Relaxed structures from a DFT study of CO adsorbed on Ge(111), with one Cl on each top Ge atom

They can include metastable forms and reference structures, such as a clean host or a free molecule. Learned potentials proposed many of the starting structures, and made any amorphous part.

A slab (CCl9Ge54H9O), relaxed in r2SCAN+rVV10 with the first 27 atoms held:
74
Lattice="11.9997 0 0 -5.9999 10.3921 0 0 0 28" pbc="T T F"
H 0 0 5
H 4 0 5
H 8 0 5
H -2 3.464 5
H 2 3.464 5
H 6 3.464 5
H -4 6.928 5
H 0 6.928 5
H 4 6.928 5
Ge 0 0 6.541
Ge 4 0 6.541
Ge 8 0 6.541
Ge -2 3.464 6.541
Ge 2 3.464 6.541
Ge 6 3.464 6.541
Ge -4 6.928 6.541
Ge 0 6.928 6.541
Ge 4 6.928 6.541
Ge 0 2.309 7.357
Ge 4 2.309 7.357
Ge 8 2.309 7.357
Ge -2 5.773 7.357
Ge 2 5.773 7.357
Ge 6 5.773 7.357
Ge -4 9.237 7.357
Ge 0 9.237 7.357
Ge 4 9.237 7.357
Ge 0.002 2.308 9.793
Ge 4.002 2.308 9.793
Ge 8.002 2.308 9.793
Ge -1.998 5.772 9.793
Ge 2.002 5.772 9.793
Ge 6.002 5.772 9.793
Ge -3.998 9.236 9.793
Ge 0.002 9.236 9.793
Ge 4.002 9.236 9.793
Ge 2.003 1.152 10.614
Ge 6.003 1.152 10.613
Ge 10.003 1.152 10.614
Ge 0.003 4.616 10.614
Ge 4.003 4.616 10.612
Ge 8.003 4.616 10.612
Ge -1.997 8.081 10.613
Ge 2.003 8.08 10.613
Ge 6.003 8.08 10.613
Ge 2.004 1.153 13.062
Ge 6.004 1.152 13.06
Ge 10.003 1.153 13.062
Ge 0.003 4.616 13.062
Ge 4.003 4.617 13.06
Ge 8.004 4.616 13.059
Ge -1.996 8.08 13.062
Ge 2.003 8.081 13.061
Ge 6.003 8.081 13.061
Ge -1.996 3.461 13.839
Ge 2.005 3.461 13.838
Ge 6.005 3.461 13.834
Ge -3.996 6.924 13.836
Ge 0.005 6.925 13.839
Ge 4.004 6.925 13.838
Ge -5.995 10.389 13.838
Ge -1.995 10.389 13.838
Ge 2.005 10.389 13.838
Cl -1.997 3.463 15.992
Cl 2.01 3.463 15.992
Cl 6.012 3.464 15.989
Cl 0.009 6.925 15.992
Cl 4.006 6.922 15.992
Cl 8.004 6.915 15.991
Cl -5.992 10.385 15.992
Cl -1.992 10.389 15.992
Cl 2.007 10.387 15.992
O 6.711 5.32 18.882
C 5.711 5.837 18.897

A slab (CCl9Ge54H9O), relaxed in r2SCAN+rVV10 with the first 27 atoms held:
74
Lattice="11.9997 0 0 -5.9999 10.3921 0 0 0 28" pbc="T T F"
H 0 0 5
H 4 0 5
H 8 0 5
H -2 3.464 5
H 2 3.464 5
H 6 3.464 5
H -4 6.928 5
H 0 6.928 5
H 4 6.928 5
Ge 0 0 6.541
Ge 4 0 6.541
Ge 8 0 6.541
Ge -2 3.464 6.541
Ge 2 3.464 6.541
Ge 6 3.464 6.541
Ge -4 6.928 6.541
Ge 0 6.928 6.541
Ge 4 6.928 6.541
Ge 0 2.309 7.357
Ge 4 2.309 7.357
Ge 8 2.309 7.357
Ge -2 5.773 7.357
Ge 2 5.773 7.357
Ge 6 5.773 7.357
Ge -4 9.237 7.357
Ge 0 9.237 7.357
Ge 4 9.237 7.357
Ge 0.003 2.308 9.793
Ge 4.003 2.307 9.793
Ge 8.003 2.308 9.793
Ge -1.997 5.772 9.793
Ge 2.003 5.771 9.793
Ge 6.003 5.772 9.793
Ge -3.997 9.236 9.793
Ge 0.003 9.236 9.793
Ge 4.003 9.236 9.793
Ge 2.005 1.152 10.615
Ge 6.004 1.152 10.613
Ge 10.004 1.152 10.614
Ge 0.004 4.616 10.613
Ge 4.005 4.616 10.613
Ge 8.004 4.616 10.614
Ge -1.996 8.08 10.614
Ge 2.004 8.08 10.613
Ge 6.005 8.08 10.614
Ge 2.006 1.153 13.064
Ge 6.006 1.152 13.061
Ge 10.006 1.152 13.062
Ge 0.006 4.615 13.061
Ge 4.006 4.615 13.061
Ge 8.006 4.615 13.062
Ge -1.994 8.08 13.062
Ge 2.006 8.081 13.061
Ge 6.007 8.08 13.062
Ge -1.992 3.461 13.839
Ge 2.008 3.462 13.842
Ge 6.007 3.46 13.84
Ge -3.992 6.924 13.839
Ge 0.007 6.924 13.837
Ge 4.008 6.924 13.836
Ge -5.993 10.389 13.84
Ge -1.992 10.388 13.84
Ge 2.007 10.389 13.838
Cl -1.988 3.457 15.994
Cl 2.012 3.467 15.995
Cl 6.011 3.457 15.994
Cl -3.989 6.922 15.994
Cl 0.01 6.919 15.992
Cl 4.01 6.914 15.992
Cl -5.99 10.385 15.995
Cl -1.986 10.385 15.995
Cl 2.01 10.378 15.992
O 1.841 8.526 18.845
C 2.095 7.429 18.865

A slab (CCl9Ge54H9O), relaxed in r2SCAN+rVV10 with the first 27 atoms held:
74
Lattice="11.9997 0 0 -5.9999 10.3921 0 0 0 28" pbc="T T F"
H 0 0 5
H 4 0 5
H 8 0 5
H -2 3.464 5
H 2 3.464 5
H 6 3.464 5
H -4 6.928 5
H 0 6.928 5
H 4 6.928 5
Ge 0 0 6.541
Ge 4 0 6.541
Ge 8 0 6.541
Ge -2 3.464 6.541
Ge 2 3.464 6.541
Ge 6 3.464 6.541
Ge -4 6.928 6.541
Ge 0 6.928 6.541
Ge 4 6.928 6.541
Ge 0 2.309 7.357
Ge 4 2.309 7.357
Ge 8 2.309 7.357
Ge -2 5.773 7.357
Ge 2 5.773 7.357
Ge 6 5.773 7.357
Ge -4 9.237 7.357
Ge 0 9.237 7.357
Ge 4 9.237 7.357
Ge 0.003 2.308 9.793
Ge 4.003 2.307 9.793
Ge 8.003 2.308 9.793
Ge -1.997 5.771 9.793
Ge 2.003 5.771 9.793
Ge 6.003 5.771 9.793
Ge -3.997 9.235 9.793
Ge 0.003 9.235 9.793
Ge 4.003 9.236 9.793
Ge 2.005 1.152 10.614
Ge 6.005 1.152 10.614
Ge 10.004 1.152 10.613
Ge 0.004 4.616 10.614
Ge 4.005 4.615 10.614
Ge 8.004 4.616 10.615
Ge -1.996 8.08 10.614
Ge 2.004 8.08 10.613
Ge 6.005 8.08 10.613
Ge 2.006 1.151 13.062
Ge 6.006 1.151 13.063
Ge 10.005 1.151 13.061
Ge 0.005 4.615 13.063
Ge 4.006 4.615 13.062
Ge 8.006 4.615 13.063
Ge -1.995 8.079 13.063
Ge 2.005 8.079 13.061
Ge 6.006 8.078 13.061
Ge -1.993 3.459 13.841
Ge 2.007 3.46 13.84
Ge 6.007 3.46 13.841
Ge -3.993 6.924 13.841
Ge 0.007 6.924 13.84
Ge 4.007 6.923 13.837
Ge -5.993 10.387 13.836
Ge -1.992 10.387 13.84
Ge 2.008 10.387 13.839
Cl -1.988 3.454 15.995
Cl 2.013 3.458 15.994
Cl 6.011 3.457 15.995
Cl -3.993 6.924 15.995
Cl 0.014 6.922 15.995
Cl 4.018 6.922 15.992
Cl -5.988 10.388 15.992
Cl -1.988 10.386 15.995
Cl 2.02 10.384 15.993
O 3.919 9.783 18.838
C 4.388 8.762 18.906
